First-principles data

1. perovskite-phase SrHfO₃ with C occupying 1 of the Hf sites in 8 formula units, cell and ions fully relaxed at 0 GPa, P1: r²SCAN+rVV10 (remark: not checked against measurements) ECoN(Hf) 5.6, maximum displacement d_max of Hf from its ideal site 0.15 Å, average C–ligand bond length 1.292 Å, d_min of C bonds 1.288 Å, ECoN(C) 3, maximum displacement d_max of C from its ideal site 1.18 Å